Computed values

V_Ca (q = 0) (next to 6 Cu and 6 P) in trigonal Zn2Cu2Ca3P4 (space group P-3m1) (33-atom cell, from the pure elements) was studied in GGA-PBEsol, where its formation enthalpy equals 3.74 eV. Within HSE06, the (010) surface of K2AuCoO4 (space group Amm2) (8.8 Å film) is found to have an E_vac − E_VBM of 4.78 eV.